Calculations on a Mo adatom on Pt(100) with transition-state theory on r2SCAN+rVV10 (remark: this method missed its lab check on barriers; the adatom is metastable, as it's lower once it enters or rearranges the surface; the prefactor is assumed, and may be tenfold off) yield a per-path rate constant for adatom exchange with a surface atom at 25 °C of 1.5e+09 s⁻¹, a per-path rate constant for adatom exchange with a surface atom at 100 °C of 7.8e+09 s⁻¹, a per-path rate constant for adatom exchange with a surface atom at 250 °C of 5e+10 s⁻¹ and a per-path rate constant for adatom exchange with a surface atom at 400 °C of 1.4e+11 s⁻¹. Calculations on Pca2₁ Hf$_{0.5}$Zr$_{0.5}$O$_{2}$ with 12.5% Dy on cation sites, compensated by vacancies on 3.12% of O sites (stress-free, one Hf$_{14}$Zr$_{14}$Dy$_{4}$O$_{62}$ SQS, homogeneous ferroelectric reversal along the tetragonal-mediated path) with r2SCAN+rVV10 (remark: not checked against measurements; the tetragonal structure is distorted; the reversed state isn't stable) yield an E$_{b}$ to reach the tetragonal phase of 24.0 meV per formula unit. With PBE0-D3(BJ), we obtain for the gas-phase reaction ReF2 → ReF + F a Re-F bond length to the leaving ligand in the reactant of 1.913 Å, a summed Wiberg-Mayer bond order to the departing ligand of 0.65, a relaxed stretching force constant of the bond being broken of 406 N/m, a QTAIM charge of the leaving ligand in the reactant of -0.70 e and a vertical bond dissociation energy, electronic energy only of 566 kJ/mol. With r2SCAN on r2SCAN+rVV10 geometries, we obtain for a surface O atom (bonded to H and Si, and to Zr of the adsorbate; 0.1 Å above the adsorbate-free surface's top heavy atom) beside the adsorbed product of the step O-H* + Zr(NMe2)4 → O-Zr(NMe2)3* + HNMe2 on α-cristobalite SiO2(101) with 4.9 single silanols per nm² (coverage 0.61 per nm²) (remark: the product may have lower forms) a ground-state partial charge on O from Bader analysis of -1.49 e and a Bader charge of O with the core hole (hole charge included) of -1.04 e. With r2SCAN+rVV10, we obtain for the ligand transfer F* + BCl3 → Cl* + BFCl2, which hands Cl to a top Hf atom (originally bonded to 5 F and 3 O; already with 1 Cl in place of as many F) on HfO$_{2}$(-111) (monoclinic, fluorinated surface, 18.3 F/nm²) (1.31 nm² surface cell) (remark: a surface atom is also pulled from its site; the starting surface has a lower form; the surface is metastable, as it has a lower form) a ZPE(separated products) − ZPE(separated reactants) of 0.01 eV. Calculations on the etch step (*Si)2SiF2 + H2O(g) → (*Si)SiF2(OH) + *SiH (H2O breaking the Si-Si back bond; once the site has reacted with 1 HF) on Si(100)-(2×1), with one H on each dimer atom (1.18 nm² cell) with transition-state theory on HSE06-D3(BJ)//r2SCAN+rVV10 (remark: r2SCAN+rVV10 missed its lab check on barriers) yield a log10 of the pseudo-first-order rate constant in s⁻¹ per free site, from the gas at 1 Torr and 25 °C of -15.4, a log10 of the pseudo-first-order rate constant in s⁻¹ per free site, from the gas at 1 Torr and 250 °C of -8.0, a log10 of the pseudo-first-order rate constant in s⁻¹ per free site, from the gas at 1 Torr and 600 °C of -4.0, a log10 of the unimolecular rate constant in s⁻¹ at 25 °C, adsorbed state to transition state of -8.7 and a log10 of the unimolecular rate constant in s⁻¹ at 250 °C, adsorbed state to transition state of -0.3. With PBEsol ΔSCF on r2SCAN geometries, we obtain for Ag on In's site in bixbyite In2O3 (Ia-3) (charge 0, on the In site with 6 O at 2.13 to 2.23 Å, atom: In with 6 O at 2.06 to 2.25 Å, 3.9 Å from the defect) (remark: such values missed their lab check, which had only other elements) an In 3d core-level shift relative to the same site in the perfect crystal of -0.18 eV and an In 3d XPS chemical shift vs. the mean of all indium sites in the defect-free crystal of -0.17 eV. With r2SCAN+rVV10, we obtain for the reaction [C5H7O2]* + RuCp2 → C5H5* + [C5H7O2]Ru(C5H5) (RuCp2 = bis(cyclopentadienyl)ruthenium) at a full inhibitor layer of acetylacetone (enol) (bound by Hacac + NH2* → C5H7O2* + NH3; 3.4 per nm²) on amorphous Si$_{3}$N$_{4}$ surface with 4.3 NH$_{2}$ nm⁻² and 4.3 NH nm⁻² (1.16 nm² supercell) (remark: not checked against measurements; from a constrained structure, not a true saddle; its edge-sharing tetrahedra may be unusually reactive; one patch of a glass that a learned potential made; the slab has a lower form) a TS energy relative to separated reactants of 6.42 eV and an E$_{a}$ from the adsorbed state of 7.06 eV. With optB88-vdW//r2SCAN+rVV10, we obtain for the reaction HfCp(NMe2)3 → C11H22HfN3* + H* (by C-H scission; HfCp(NMe2)3 = (cyclopentadienyl)tris(dimethylamido)hafnium) at a full inhibitor layer of butylamine (bound by BuNH2 → C4H10N* + ½ H2; 6.1 per nm²), less one molecule per cell, on bare Cu(111) (1.48 nm² cell) (remark: not checked against measurements; a higher saddle may lie on the way; a surface atom is drawn up, over an unknown barrier; an unconfirmed saddle) a TS energy relative to separated reactants of 1.44 eV, an E$_{a}$ from the adsorbed state of 2.21 eV and an increase in TS energy caused by the inhibitor, relative to the uninhibited surface, each at its best site of 1.97 eV. With scalar-relativistic ωB97M-V, we obtain for a free pair of neutral aluminum and argon atoms (lowest state found, referenced to the free atoms) (remark: not checked against measurements) a potential energy of interaction with the atoms 0.4 Å apart of 1134.4 eV, a potential energy of interaction with the atoms 0.45 Å apart of 827.2 eV, a potential energy of interaction with the atoms 0.5 Å apart of 611.9 eV, a potential energy of interaction with the atoms 0.6 Å apart of 356.6 eV, a potential energy of interaction with the atoms 0.7 Å apart of 225.1 eV and a potential energy of interaction with the atoms 0.8 Å apart of 151.8 eV. Calculations on Mo(CH$_{3}$)F$_{4}$ adsorbed on the Mo (110) facet with rev-vdW-DF2 (remark: some starts fell apart, so it may be short-lived) yield a shortest Mo_ads–Mo_surf distance of 2.63 Å, a smallest bond length between C of the adsorbate and Mo of the surface of 2.38 Å, a smallest bond length between H of the adsorbate and Mo of the surface of 2.01 Å, a smallest bond length between F of the adsorbate and Mo of the surface of 2.07 Å, an intra-adsorbate Mo–C bond length of 2.18 Å and a longest carbon-hydrogen bond length in the adsorbate of 1.16 Å. With harmonic transition-state theory on rev-vdW-DF2, we obtain for the formation of 2 NH$_{2}$* from N$_{2}$H$_{4}$* on Ir(111) at a precoverage of 7.8 NH nm⁻² (surface cell area 1.03 nm²) (remark: this method missed its lab check on clean surfaces' barriers; the barrier may be too high, as the path starts above the reactants' lowest state; the layer rearranges into a higher form than its reference, and a lower one may exist) a 300 °C reverse rate constant per site at unit coverages, log10(k/s⁻¹) of 0.1. With ωB97M-V//ωB97X-D3(BJ), we obtain for gaseous HfCp2 (name: bis(cyclopentadienyl)hafnium) (remark: a ground state's spin is unsure) an E(cation, optimized) − E(cation, neutral geometry) of -0.19 eV. With ωB97X-D3(BJ), we obtain for the HfCl$_{4}$ + H → HfCl$_{3}$ + HCl abstraction transition state in the gas phase (doublet-state reaction) a bond-breaking Hf···Cl distance of 2.78 Å, a Mayer bond order of the breaking Hf–Cl bond of 0.37, a bond-forming H···Cl distance of 1.32 Å and a Mayer bond order (MBO) of the H–Cl bond being formed of 0.83. With LAK on r2SCAN geometries, we obtain for an In atom (bonded to 5 O at 2.11 to 2.19 Å) in amorphous oxide with a metal composition of In:Ga:Zn = 2:1:1 (pristine, quenched model 3) (remark: such values missed their lab check, which had only other elements; a learned potential made the glass) a ¹¹⁵In nuclear quadrupole coupling constant (C_Q) of 259 MHz. With r2SCAN + defect scattering theory, we obtain for the Mn$_{Ni}$ defect in NiSi (Pnma, No. 62) (remark: not checked against measurements; the functionals differ widely) a direction-averaged residual resistivity per atomic percent in the dilute limit of 12.5 μΩ cm per at.%, a dilute-limit defect resistivity per at.% for current along a of 11.0 μΩ cm per at.%, a specific residual resistivity along the b axis (dilute limit) of 10.9 μΩ cm per at.% and a Δρ$_{0}$,c per at.% in the dilute limit of 15.7 μΩ cm per at.%. With r2SCAN on HSE06 geometries, we obtain for the Fe$_{Hf}$ defect in ordered Hf$_{0.5}$Zr$_{0.5}$O$_{2}$ (Pc, No. 7) (polar orthorhombic phase, Hf and Zr in alternate (001) planes, charge +2, spin 2, about C1 symmetry, nucleus: O with 1 Fe at 1.87 Å, 1 Hf at 2.14 Å and 2 Zr at 2.16 to 2.35 Å, 1.87 Å from the atom with the most spin) (remark: a lower, rearranged state exists; the ground state is unsure) a ¹⁷O quadrupole coupling constant of -4.57 MHz and a net spin within the atom's Voronoi cell of -0.016 electrons. With ωB97M-V/SMD//B3LYP-D4, we obtain for OH⁻-mediated Si–N bond breaking in the Si(NH$_{2}$)F$_{2}$-NH$_{2}$ cluster model of silicon nitride in water (with 3 extra explicit water molecules and 1 M etchant, via an associative route) (remark: this method missed its lab check; ωB97M-V's Si-N barriers are far below those from measured etch rates) a ΔG‡ component at 25 °C from the electronic energy in vacuum of -57.2 kJ/mol, a contribution of implicit solvation to the free energy of activation at 25 °C of 39.9 kJ/mol, a zero-point energy contribution to the Gibbs free energy of activation at 25 °C of 8.2 kJ/mol, a thermal enthalpy contribution to ΔG‡ at 25 °C of -1.2 kJ/mol and an entropic barrier −TΔS‡ at 25 °C of 52.5 kJ/mol. With rev-vdW-DF2, we obtain for Al in place of one Ni atom 1.4 Å below the Al-terminated NiAl(100) surface (remark: this method missed its lab check on pure metals) an impurity segregation energy, E(this site) − E(same site type 4.3 Å deep) of -0.14 eV. Calculations on a free-standing HfO$_{2}$ slab (parent phase: polar orthorhombic Pca21, orientation: (001), cation layers: 6) (polar axis along c, 1×2 supercell (52 Å²) with 2 OH⁻ adsorbed on the positive surface and 2 H⁺ on the negative surface, 2 Dy substituting for Hf and 1 oxygen vacancy, dopants in the outermost cation layer of the negative polar surface) with PBEsol on r2SCAN+rVV10 geometries (remark: not checked against measurements) yield a solution energy (taking up bixbyite Dy2O3 and giving off monoclinic HfO2) of -0.472 eV per Dy. Calculations on an ordered monolayer of the amine C18H39N (R-NH2 → RNH2*, R = octadecyl) on bare anatase TiO2(101) (2.58 molecules per nm², 1 per cell) with optB88-vdW on rev-vdW-DF2 geometries (remark: not checked against measurements) yield a SAM formation energy per molecule vs the unfunctionalized surface and gas-phase precursor (negative if exothermic) of -3.37 eV. With r2SCAN+rVV10, we obtain for wurtzite Al$_{0.67}$Sc$_{0.33}$N containing 8.33 at.% boron relative to total cations ((0001) film, biaxial strain ε = -3%, one Al$_{28}$Sc$_{16}$B$_{4}$N$_{48}$ quasirandom cell, no domain walls) (remark: not checked against measurements) a 33 component of the piezoelectric stress tensor e of 1.46 C/m², a 31 component of the piezoelectric stress tensor e of -0.72 C/m², a 15 component of the piezoelectric stress tensor e of -0.50 C/m² and an effective piezoelectric stress coefficient e$_{31}$,f of a clamped film of -1.47 C/m². Calculations on the Cl$_{N}$ defect in wurtzite AlN (P6$_{3}$mc, No. 186) (charge -1, spin 1/2, about Cs symmetry, nucleus: Al with 4 N at 1.87 to 1.90 Å, 5.22 Å from the atom with the most spin, mean of 2 alike) with hybrid DFT (HSE06) (remark: the isotropic part lacks core polarization) yield a smallest-magnitude principal value of the ²⁷Al hyperfine tensor of 10.6 MHz, a ²⁷Al principal hyperfine constant A$_{ii}$ (middle in magnitude) of 10.7 MHz and a principal ²⁷Al hyperfine coupling of largest magnitude of 12.1 MHz. Calculations on the reaction AlClI* → AlI* + Cl* on Al-terminated γ-TiAl(110) with rev-vdW-DF2 yield an Al–Cl distance in the transition state, breaking bond of 3.42 Å, a ν$_{imag}$ of the transition state (magnitude, slab frozen) of 46 cm-1, a net Bader charge of the adsorbate at the transition state of -1.12 e and a change in forward activation energy on including zero-point energy of -0.01 eV.